{"formula": "In3GaAlP5", "sg": "R3m", "xc": "DFT-PBEsol", "lowest zone-center optical phonon frequency (negative if imaginary) [1/cm]": 41.91}
{"formula": "rhombohedral ZnCd2MgO4", "sg": "R3m, No. 160", "case": "shear strain of +1.8% between the [0001] and [11-20] directions", "xc": "DFT-r2SCAN", "lowest zone-center optical phonon frequency (negative if imaginary) [1/cm]": 26.04}
{"formula": "orthorhombic Al3Ga2N5", "sg": "Imm2, No. 44", "case": "at 20 GPa", "xc": "DFT-PBEsol", "lowest zone-center optical phonon frequency (negative if imaginary) [1/cm]": 128.4, "κl,avg (300 K) [W/mK]": 136.5, "isotopically pure lattice thermal conductivity κ_pure at 300 K, averaged over x, y and z [W/mK]": 146.9}
{"formula": "trigonal Ag2RbFrTe2", "sg": "P-3m1, No. 164", "case": "at 3 GPa", "xc": "DFT-HSE06", "lowest zone-center optical phonon frequency (negative if imaginary) [1/cm]": 44.07}
{"formula": "rhombohedral Zn2Mg2Se3Te", "sg": "R3m, No. 160", "xc": "PET-OMAD-S (machine-learned potential)", "lowest zone-center optical phonon frequency (negative if imaginary) [1/cm]": 31.54}
{"formula": "Sr6SnGeNF", "sg": "F-43m", "xc": "DFT-HSE06", "lowest zone-center optical phonon frequency (negative if imaginary) [1/cm]": -36.65}
{"formula": "tetragonal Mg5SSe4", "sg": "I4/mmm, No. 139", "case": "biaxially strained by -0.75% in the (001) plane", "xc": "DFT-PBEsol", "lowest zone-center optical phonon frequency (negative if imaginary) [1/cm]": 64.18, "one-third of the trace of the high-frequency dielectric tensor": 6.389, "directionally averaged long-wavelength refractive index": 2.528, "birefringence Δn (ne − no)": 0.000}
{"formula": "trigonal Sc2S", "sg": "P-3m1, No. 164", "case": "under uniaxial strain of +1.2% in the [1-100] direction", "xc": "PET-MAD-S 1.6 (machine-learned potential)", "lowest zone-center optical phonon frequency (negative if imaginary) [1/cm]": 180.0}
{"formula": "rhombohedral ScKSe2", "sg": "R-3m, No. 166", "xc": "DFT-PBEsol", "lowest zone-center optical phonon frequency (negative if imaginary) [1/cm]": 107.3, "one-third of the trace of the high-frequency dielectric tensor": 6.735, "directionally averaged long-wavelength refractive index": 2.595, "birefringence Δn (ne − no)": -0.536}
{"formula": "hexagonal GaInHf4C2", "sg": "P-6m2, No. 187", "xc": "DFT-HSE06", "lowest zone-center optical phonon frequency (negative if imaginary) [1/cm]": 50.73}
{"formula": "K2BeGeCl6", "sg": "R3", "xc": "DFT-PBEsol", "lowest zone-center optical phonon frequency (negative if imaginary) [1/cm]": 36.57, "one-third of the trace of the high-frequency dielectric tensor": 2.609, "directionally averaged long-wavelength refractive index": 1.615, "birefringence Δn (ne − no)": -0.072}
{"formula": "cubic AlBa2AsO6", "sg": "Fm-3m, No. 225", "xc": "DFT-r2SCAN", "lowest zone-center optical phonon frequency (negative if imaginary) [1/cm]": 155.1}
{"formula": "rhombohedral CaGeF6", "sg": "R-3, No. 148", "xc": "DFT-PBEsol", "remark": "doubtful: two programs disagree under PBEsol", "lowest zone-center optical phonon frequency (negative if imaginary) [1/cm]": 68.16}
{"formula": "tetragonal InLu5", "sg": "P4/mmm, No. 123", "case": "with the lattice vectors of Y5In", "xc": "DFT-r2SCAN", "lowest zone-center optical phonon frequency (negative if imaginary) [1/cm]": 42.58}
{"formula": "monoclinic SnCaAs2O8", "sg": "C2/m, No. 12", "xc": "DFT-PBEsol", "lowest zone-center optical phonon frequency (negative if imaginary) [1/cm]": 35.38, "one-third of the trace of the high-frequency dielectric tensor": 3.430, "directionally averaged long-wavelength refractive index": 1.852}
{"formula": "LaGeNO2", "sg": "Imma", "xc": "MACE-MPA-0 (machine-learned potential)", "lowest zone-center optical phonon frequency (negative if imaginary) [1/cm]": 63.36}